gas-phase reaction between AlF3 and atomic H yielding AlF2 and HF by abstraction; r2SCAN-D4//ωB97X-D3(BJ) (remark: the same calculation in ωB97M-V missed its lab check on activation energies; the saddle lies below the separated products); enthalpy of the doublet transition state relative to the separated reactants at 298 K 51.2 kJ mol⁻¹
gas-phase reaction V(NEtMe)4 → VH(NEtMe)3 + MeN=CHMe; ωB97M-V//PBE0-D3(BJ) (remark: not checked against measurements); ΔH‡_298K for a single step 192.8 kJ mol⁻¹; ΔG‡ (298 K, 1 bar), one step 199 kJ mol⁻¹; ΔG‡ (500 K, 1 bar), one step 201 kJ mol⁻¹; ΔG‡ (700 K, 1 bar), one step 203 kJ mol⁻¹
gas-phase reaction Te(OiPr)2 → TeH(OiPr) + Me2CO; PBE0-D3(BJ) (remark: not checked against measurements); ΔH‡_298K for a single step 167.0 kJ mol⁻¹; ΔS‡ (298 K, 1 bar), one step 6 J/(mol K)
gas-phase reaction MoOF4 + Si(OH)(OSiH3)3 → MoO(OH)F3 + SiF(OSiH3)3, second reactant: a molecular model of a lone silanol; surface modeled: silica; r2SCAN-D4//ωB97X-D3(BJ) (remark: not checked against measurements); ΔH‡(298 K) relative to separated reactants on the singlet surface 9.6 kJ mol⁻¹
gas-phase reaction SiHMe3 + NH3 → SiHMe2(NH2) + CH4; r2SCAN-D4//PBE0-D3(BJ) (remark: not checked against measurements; the barrier from the reactants' complex may be much higher); one-step activation enthalpy at 298 K relative to the separated reactants 196.0 kJ mol⁻¹
exchange reaction SiH2I2(g) + AlCl3(g) → SiHClI2(g) + AlHCl2(g); ωB97M-V//ωB97X-D3(BJ) (remark: not checked against measurements); ΔH‡(298 K) relative to separated reactants on the singlet surface 63.5 kJ mol⁻¹
gas-phase reaction SnH3(SH) → SnH2 + H2S; ωB97M-V//PBE0-D3(BJ) (remark: not checked against measurements); ΔH‡_298K for a single step 193.3 kJ mol⁻¹; ΔG‡ (298 K, 1 bar), one step 193 kJ mol⁻¹; ΔG‡ (500 K, 1 bar), one step 192 kJ mol⁻¹; ΔG‡ (700 K, 1 bar), one step 191 kJ mol⁻¹
oxidative addition Ru(C6H6)(g) + HI(g) → RuH(C6H6)I(g); ωB97M-V//ωB97X-D3(BJ) (ωB97X-V for some structures) (remark: this method missed its lab check on activation energies); activation enthalpy at 298 K relative to the separated reactants on the triplet surface -61.2 kJ mol⁻¹
gas-phase reaction SiH(NMe2)3 + H2O → SiH(NMe2)2(OH) + HNMe2; CCSD(T)//PBE0-D3(BJ) (remark: not checked against measurements; the barrier from the reactants' complex may be much higher); one-step activation enthalpy at 298 K relative to the separated reactants 69.8 kJ mol⁻¹
gas-phase formation of Ta(HCOO)Cl4 and HCl from TaCl5 and HCOOH by protonolysis; r2SCAN-D4//ωB97X-D3(BJ) (remark: the same calculation in ωB97M-V missed its lab check on activation energies); ΔH‡(298 K) relative to separated reactants on the singlet surface -1.3 kJ mol⁻¹
gas-phase reaction Fe(acac)3 + NH3 → Fe(NH2)(acac)2 + Hacac, acac: acetylacetonato; ωB97M-V//PBE0-D3(BJ) (remark: not checked against measurements; the saddle lies below the separated products; a ground state's spin is unsure; a lower saddle may have been missed; the barrier from the reactants' complex may be much higher); one-step activation enthalpy at 298 K relative to the separated reactants 81.2 kJ mol⁻¹; single-step activation free energy from separated reactants at 298 K and 1 bar 126 kJ mol⁻¹; single-step activation free energy from separated reactants at 500 K and 1 bar 158 kJ mol⁻¹; single-step activation free energy from separated reactants at 700 K and 1 bar 189 kJ mol⁻¹
gas-phase reaction Rh(MeCp)(chd) → Rh(cyclo[CH2CHCHCHCHCH]) + MeCpH, MeCpH: 1-methylcyclopentadiene, chd: 1,3-cyclohexadiene; RPBE//PBE0-D3(BJ) (remark: the same calculation in ωB97M-V missed its lab check on main-group barriers; the saddle lies below the separated products); activation enthalpy ΔH‡ at 298 K, one step 251.1 kJ mol⁻¹
reaction of GeCl4 with SiHCl3 to form GeCl3SiCl3 and HCl in the gas phase; PW6B95-D3(BJ)//ωB97X-D3(BJ) (remark: not checked against measurements); ΔH‡(298 K) relative to separated reactants on the singlet surface 252.6 kJ mol⁻¹
exchange reaction NbF5(g) + SiH2Cl2(g) → NbClF4(g) + SiH2ClF(g); r2SCAN-D4//ωB97X-D3(BJ) (remark: not checked against measurements); ΔH‡(298 K) relative to separated reactants on the singlet surface 39.9 kJ mol⁻¹
gas-phase reaction WBr5 + NH3 → WBr4(NH2) + HBr; r2SCAN-D4//PBE0-D3(BJ) (remark: not checked against measurements; spin-orbit coupling is treated only roughly; the barrier from the reactants' complex may be much higher); one-step activation enthalpy at 298 K relative to the separated reactants 15.6 kJ mol⁻¹
gas-phase reaction Al(OiPr)3 → Al(OH)(OiPr)2 + propene; PBE0-D3(BJ) (remark: not checked against measurements); ΔH‡_298K for a single step 253.5 kJ mol⁻¹; ΔS‡ (298 K, 1 bar), one step 20 J/(mol K)
exchange reaction GeCl4(g) + Zn(C2H5)2(g) → GeCl3CH2CH3(g) + Zn(C2H5)Cl(g); PBE0-D3(BJ)//ωB97X-D3(BJ) (remark: not checked against measurements); ΔH‡(298 K) relative to separated reactants on the singlet surface 56.0 kJ mol⁻¹
gas-phase reaction Zr(CH3O)(MeCp)2(CH3) → Zr(HCHO)(MeCp)2 + CH4; r2SCAN-D4//PBE0-D3(BJ) (remark: the same calculation in ωB97M-V missed its lab check on main-group barriers); activation enthalpy ΔH‡ at 298 K, one step 122.1 kJ mol⁻¹
the gas-phase reaction InEt2(hmds) + H2O → InEt2(OH) + SiMe3(NHSiMe3), hmds: bis(trimethylsilyl)amido; ωB97M-V//PBE0-D3(BJ) (remark: not checked against measurements; the saddle lies below the separated products; the reactants first form a complex; the barrier from the reactants' complex may be much higher); one-step activation enthalpy at 298 K relative to the separated reactants -22.8 kJ mol⁻¹; single-step activation free energy from separated reactants at 298 K and 1 bar 27 kJ mol⁻¹; single-step activation free energy from separated reactants at 500 K and 1 bar 60 kJ mol⁻¹; single-step activation free energy from separated reactants at 700 K and 1 bar 92 kJ mol⁻¹
the gas-phase reaction ZrCp2Cl2 + HF → ZrCp2FCl + HCl; CCSD(T)//PBE0-D3(BJ) (remark: not checked against measurements; the barrier from the reactants' complex may be much higher); one-step activation enthalpy at 298 K relative to the separated reactants 18.6 kJ mol⁻¹
gas-phase reaction SiMe3(NMe2) → SiHMe3 + MeN=CH2; CCSD(T)//PBE0-D3(BJ) (remark: not checked against measurements); ΔH‡_298K for a single step 342.5 kJ mol⁻¹
the gas-phase reaction Al(CH3)3 + SiH(NH2)3 → AlH(CH3)2 + Si(CH3)(NH2)3, second reactant: a molecular model of a hydride on nitride; surface modeled: silicon nitride; PBE0-D3(BJ)//ωB97X-D3(BJ) (remark: not checked against measurements; another of the model's groups binds in the highest saddle, which may lie too low); ΔH‡(298 K) relative to separated reactants on the singlet surface 26.0 kJ mol⁻¹
the gas-phase reaction Al(CH2CHCH2)Cl2 → Al(CH2CHCH)Cl + HCl; r2SCAN+rVV10//PBE0-D3(BJ) (remark: the same calculation in ωB97M-V missed its lab check on main-group barriers; the saddle lies below the separated products); activation enthalpy ΔH‡ at 298 K, one step 218.8 kJ mol⁻¹
the gas-phase reaction WF6 + SiF(OH)(OSiH3)2 → W(OSiF(OSiH3)2)F5 + HF, second reactant: a molecular model of a silanol beside a fluoride; surface modeled: silica; r2SCAN-D4//ωB97X-D3(BJ) (remark: not checked against measurements); ΔH‡(298 K) relative to separated reactants on the singlet surface 46.2 kJ mol⁻¹
the gas-phase reaction BCl3 + H2S → BCl2(SH) + HCl; r2SCAN-D4//PBE0-D3(BJ) (remark: not checked against measurements; the barrier from the reactants' complex may be much higher); one-step activation enthalpy at 298 K relative to the separated reactants 66.9 kJ mol⁻¹
gas-phase reaction Ir(EtCp)(cod) + HF → IrF(cod) + EtCpH, cod: 1,5-cyclooctadiene; r2SCAN-D4//PBE0-D3(BJ) (remark: not checked against measurements; the saddle lies below the separated products; the barrier from the reactants' complex may be much higher); one-step activation enthalpy at 298 K relative to the separated reactants 64.1 kJ mol⁻¹
the gas-phase reaction RuCp(dmpd) + H2 → Ru(dmpd)H + CpH, dmpd: 2,4-dimethylpentadienyl; ωB97M-V//PBE0-D3(BJ) (remark: not checked against measurements; the saddle lies below the separated products; oxidative addition wasn't searched); one-step activation enthalpy at 298 K relative to the separated reactants 196.4 kJ mol⁻¹; single-step activation free energy from separated reactants at 298 K and 1 bar 232 kJ mol⁻¹; single-step activation free energy from separated reactants at 500 K and 1 bar 256 kJ mol⁻¹; single-step activation free energy from separated reactants at 700 K and 1 bar 281 kJ mol⁻¹
gas-phase formation of Ta(CH3O)Cl4 and HCl from TaCl5 and CH3OH by protonolysis; CCSD(T)//ωB97X-D3(BJ) (remark: the same calculation in ωB97M-V missed its lab check on activation energies; its basis overbinds saddles with such heavy atoms, so the barrier is probably too low); ΔH‡(298 K) relative to separated reactants on the singlet surface -15.8 kJ mol⁻¹
gas-phase reaction BH2(NHtBu) → BH + tBuNH2; PBE0-D3(BJ) (remark: not checked against measurements; the saddle lies below the separated products); ΔH‡_298K for a single step 429.2 kJ mol⁻¹; ΔS‡ (298 K, 1 bar), one step 7 J/(mol K)
gas-phase reaction Al(vinyl)3 → AlH(vinyl)2 + C2H2; PBE0-D3(BJ) (remark: not checked against measurements; the saddle lies below the separated products); ΔH‡_298K for a single step 197.1 kJ mol⁻¹; ΔS‡ (298 K, 1 bar), one step 7 J/(mol K)
gas-phase reaction NiF2 + H2 → NiHF + HF; r2SCAN-D4//PBE0-D3(BJ) (remark: not checked against measurements; the saddle lies below the separated products; oxidative addition wasn't searched); one-step activation enthalpy at 298 K relative to the separated reactants 68.8 kJ mol⁻¹
gas-phase reaction SiH2(NMe2)2 + NH3 → SiH2(NH2)(NMe2) + HNMe2; ωB97M(2)//PBE0-D3(BJ) (remark: not checked against measurements; the barrier from the reactants' complex may be much higher); one-step activation enthalpy at 298 K relative to the separated reactants 106.4 kJ mol⁻¹